{"compound": "Ge2 Ni1 Sc2", "space_group": "C2/m", "method": "DFT-r2SCAN", "closest Ni–Ge contact distance [angstrom]": 2.32, "closest Sc–Ge contact distance [angstrom]": 2.76}